When the (001) face of monoclinic Tl$_2$HgBr$_4$ in C2/m (7.7 Å thin film) is calculated with DFT-HSE06, the electron affinity is 2.9 eV. When the (100) face of orthorhombic Cs$_2$CaClI$_3$ in Immm (10.7 Å thin film) is calculated with HISS, the electron affinity is 1.4 eV. When the point defect Br$_{\mathrm{Se}}$ in a sheet of NiSe$_2$ (with 5.56% bromine) is calculated with DFT-PBEsol, the electron affinity is 5.0 eV. When the (010) face of orthorhombic ZnGeN$_2$ (9.6 Å thin film) is calculated with vdW-DF-cx, the electron affinity is 4.2 eV. When the (110) face of monoclinic PbCO$_2$Cl in C2/m (16.6 Å thin film) is calculated with HSE12s, the electron affinity is 3.0 eV. We ran DFT-r2SCAN on the (11$\bar{2}$0) face of trigonal Ga$_3$AlPSb$_3$ in P3m1 (10.5 Å thin film) and found that its electron affinity is 3.9 eV. We ran DFT-r2SCAN on the (11$\bar{2}$0) face of rhombohedral ordered Cd$_{0.8}$Hg$_{0.2}$Se in R3m (8.6 Å thin film) and found that its electron affinity is 4.4 eV. When the (11$\bar{2}$0) face of rhombohedral K$_4$ZnSb$_2$ in R$\bar{3}$m (8.9 Å thin film) is calculated with HSE12, the electron affinity is 2.4 eV. We ran DFT-HSE06 on the (010) face of orthorhombic Ga$_5$P$_2$AsSb$_2$ in Imm2 (8.1 Å thin film) and found that its electron affinity is 3.8 eV. When the (100) face of tetragonal BeCN$_2$ in I$\bar{4}$m2 (11.8 Å thin film) is calculated with HISS, the electron affinity is 1.4 eV. When the (100) face of tetragonal CdSnWO$_6$ in P4$_2$nm (4.8 Å thin film) is calculated with r2SCAN+rVV10, the electron affinity is 4.5 eV. When a 2D sheet of trigonal ZrP$_2$O$_6$F$_2$ in P$\bar{3}$m1 (1 layer thick) is calculated with DFT (LDA), the electron affinity is 3.9 eV. When the (010) face of monoclinic Ba$_2$SrSn$_2$Sb$_4$ in C2/m (5.3 Å thin film) is calculated with DFT-r2SCAN, the electron affinity is 3.1 eV. When a sheet of SbSeCl in P63mc (2 layers) is calculated with HSE06+D3 (remark: doubtful), the electron affinity is 6.0 eV. When the (11$\bar{2}$0) face of rhombohedral ordered Rb$_{0.8}$K$_{0.2}$H in R$\bar{3}$m (6.2 Å thin film) is calculated with DFT-PBEsol, the electron affinity is 1.1 eV. We ran DFT (LDA) on a 2D sheet of monoclinic SnSSe in P2/m (1 layer thick) and found that its electron affinity is 5.3 eV.